With r²SCAN, we obtain for a Ga atom (neighbours O at 1.81, 1.82, 1.84 and 1.86 Å; nearest metal In at 3.10 Å) in a-InGaZnO4 (low density, 5.24 g/cc) (quenched structure 8, no defects) (remark: not checked against measurements; a learned potential made the glass) an initial-state contribution to the Ga 1s binding energy shift from the average over Ga atoms in the defect-free film of -0.15 eV.
Calculations on a Ga atom (bonded to 5 O; 3.16 Å from the defect) at interstitial H (charge -1; as H on metal; nearest metals Ga at 1.7 Å, Zn at 1.7 Å, Ga at 2.5 Å, Zn at 2.7 Å and Ga at 3.0 Å) in amorphous multicomponent oxide with In, Ga and Zn cations in a mole ratio of 1:2:1 with r²SCAN (remark: not checked against measurements; a learned potential made the glass; usually not the lowest form at this charge; includes a lasting rearrangement of the glass; without the cell's charged background, about 0.2 eV higher per unit of positive charge; with the core hole its sign may differ) yield an initial-state contribution to the Ga 1s binding energy shift from the average over Ga atoms in the defect-free film of 0.01 eV and an initial-state contribution to the Ga 1s binding energy shift, referenced to the same atom with no defect present of 0.21 eV.
Calculations on a Ga atom (neighbours O at 1.84, 1.85 and 1.91 Å; H at 1.62 Å; nearest metal Zn at 2.69 Å; 1.62 Å from the defect) at an O vacancy holding one H (charge +1; as H on metal; the missing O was bonded to 2 Ga and 1 Zn; nearest metals Ga at 1.8 Å, Zn at 1.9 Å, Ga at 2.6 Å, Ga at 2.7 Å and Ga at 3.7 Å) in amorphous In-Ga-Zn oxide (In:Ga:Zn = 2:1:1) with r²SCAN (remark: not checked against measurements; a learned potential made the glass; without the cell's charged background, about 0.2 eV higher per unit of positive charge; with the core hole its sign may differ) yield an initial-state contribution to the Ga 1s binding energy shift from the average over Ga atoms in the defect-free film of 0.38 eV and an initial-state contribution to the Ga 1s binding energy shift, referenced to the same atom with no defect present of 0.28 eV.
Calculations on a Ga atom (bonded to 5 O; 3.24 Å from the defect) at interstitial H (charge -1; as a hydroxyl; nearest metals Ga at 2.4 Å, Ga at 2.4 Å, Ga at 2.5 Å, Ga at 2.8 Å and Ga at 3.2 Å) in amorphous-phase Ga2O3 with r²SCAN (remark: not checked against measurements; a learned potential made the glass; metals trap two of the electrons, and in HSE06 such forms are almost never as stable as charge +1; includes a lasting rearrangement of the glass; without the cell's charged background, about 0.2 eV higher per unit of positive charge; with the core hole its sign may differ) yield an initial-state contribution to the Ga 1s binding energy shift from the average over Ga atoms in the defect-free film of 0.01 eV and an initial-state contribution to the Ga 1s binding energy shift, referenced to the same atom with no defect present of 0.02 eV.